Calculated properties

r2SCAN run on PtSiTi (Pnma, No. 62), neutral platinum-site vacancy (V(Pt)) finished: M_tot(with vacancy) − M_tot(pristine) = 0.00 μ_B
r2SCAN+rVV10 run on IrSbTe (P213), neutral Te vacancy finished: M_tot(with vacancy) − M_tot(pristine) = 0.00 μ_B
r2SCAN run on Ruddlesden-Popper O4Sr2Ti, neutral oxygen-site vacancy (V(O)) (remark: unsure) finished: M_tot(with vacancy) − M_tot(pristine) = 0.00 μ_B
r2SCAN+rVV10 run on Bi3SeTe2 (P-3m1, No. 164), neutral selenium-site vacancy (V(Se)) finished: M_tot(with vacancy) − M_tot(pristine) = 0.00 μ_B
HSE06 run on HfSnO4 (P2/c), neutral O vacancy finished: M_tot(with vacancy) − M_tot(pristine) = 0.00 μ_B
r2SCAN run on AsBiS3 (Pna21, No. 33), neutral sulfur-site vacancy (V(S)) finished: M_tot(with vacancy) − M_tot(pristine) = 0.00 μ_B
r2SCAN+rVV10 run on Ba3LaS4 (P2/c, No. 13), neutral sulfur-site vacancy (V(S)) finished: M_tot(with vacancy) − M_tot(pristine) = 0.00 μ_B
r2SCAN run on CaAl2Si2-type BaCd2As2 (P-3m1), neutral Cd vacancy finished: M_tot(with vacancy) − M_tot(pristine) = 0.00 μ_B
r2SCAN run on pyrargyrite (Ag3SbS3) (R3c), neutral S vacancy finished: M_tot(with vacancy) − M_tot(pristine) = 0.00 μ_B
r2SCAN run on As2HgO6 (P-31m, No. 162), neutral oxygen-site vacancy (V(O)) finished: M_tot(with vacancy) − M_tot(pristine) = 0.00 μ_B
r2SCAN+U run on Nb2Ni4O9 (Pbcn, No. 60), neutral oxygen-site vacancy (V(O)) finished: M_tot(with vacancy) − M_tot(pristine) = 0.00 μ_B
r2SCAN run on Ge4La3Rh4 (Immm, No. 71), neutral lanthanum-site vacancy (V(La)) finished: M_tot(with vacancy) − M_tot(pristine) = 0.00 μ_B
r2SCAN run on Ca2Au3As (Cmce), neutral Ca vacancy finished: M_tot(with vacancy) − M_tot(pristine) = 0.00 μ_B
r2SCAN+rVV10 run on CuGaGeTe4 (I-4, No. 82), neutral tellurium-site vacancy (V(Te)) finished: M_tot(with vacancy) − M_tot(pristine) = 0.00 μ_B
r2SCAN run on Bi15O24Y (Pm, No. 6), neutral oxygen-site vacancy (V(O)) finished: M_tot(with vacancy) − M_tot(pristine) = 0.00 μ_B
r2SCAN+rVV10 run on In2Se4Te (I4/m, No. 87), neutral indium-site vacancy (V(In)) finished: M_tot(with vacancy) − M_tot(pristine) = 1 μ_B
r2SCAN run on In6PdSn2 (Amm2, No. 38), neutral indium-site vacancy (V(In)) finished: M_tot(with vacancy) − M_tot(pristine) = 0.00 μ_B
r2SCAN run on C4N3Ti8 (C2/m, No. 12), neutral nitrogen-site vacancy (V(N)) finished: M_tot(with vacancy) − M_tot(pristine) = 0.00 μ_B
r2SCAN run on Ba2O7Ta2 (Cmcm, No. 63), neutral oxygen-site vacancy (V(O)) finished: M_tot(with vacancy) − M_tot(pristine) = 1.99 μ_B
r2SCAN run on As3Ca2Pd4 (I-4m2, No. 119), neutral calcium-site vacancy (V(Ca)) finished: M_tot(with vacancy) − M_tot(pristine) = 0.00 μ_B
r2SCAN run on LaVO4 (P21/c), neutral O vacancy finished: M_tot(with vacancy) − M_tot(pristine) = 0.00 μ_B
r2SCAN run on Ca2O6PtTi (P21/c, No. 14), neutral oxygen-site vacancy (V(O)) finished: M_tot(with vacancy) − M_tot(pristine) = 0.00 μ_B
r2SCAN+rVV10 run on BeTe4Zn3 (P-43m, No. 215), neutral tellurium-site vacancy (V(Te)) finished: M_tot(with vacancy) − M_tot(pristine) = 0.00 μ_B
r2SCAN run on Ca2GePt2 (C2/c, No. 15), neutral calcium-site vacancy (V(Ca)) finished: M_tot(with vacancy) − M_tot(pristine) = 0.00 μ_B
r2SCAN run on AlGa2N3 (Cmc21, No. 36), neutral aluminum-site vacancy (V(Al)) finished: M_tot(with vacancy) − M_tot(pristine) = 3 μ_B
r2SCAN run on Ga2MgN4Si (Pmn21, No. 31), neutral nitrogen-site vacancy (V(N)) finished: M_tot(with vacancy) − M_tot(pristine) = 1 μ_B
r2SCAN run on Ag2GaAlS4 (I-4), neutral Al vacancy finished: M_tot(with vacancy) − M_tot(pristine) = 1 μ_B
r2SCAN+rVV10 run on ordered CdSnAs0.5P1.5 (C2, No. 5), neutral cadmium-site vacancy (V(Cd)) (remark: unsure) finished: M_tot(with vacancy) − M_tot(pristine) = 0.00 μ_B
r2SCAN run on CdZn2Te3 (Cc), neutral Zn vacancy finished: M_tot(with vacancy) − M_tot(pristine) = 0.00 μ_B
HSE06 run on Nb6O29Sr14 (P1, No. 1), neutral oxygen-site vacancy (V(O)) finished: M_tot(with vacancy) − M_tot(pristine) = 0.00 μ_B
r2SCANh run on forsterite (Mg2O4Si), neutral oxygen-site vacancy (V(O)) finished: M_tot(with vacancy) − M_tot(pristine) = 0.00 μ_B
r2SCAN run on Bi12GeO20 (I23, No. 197), neutral bismuth-site vacancy (V(Bi)) finished: M_tot(with vacancy) − M_tot(pristine) = 1 μ_B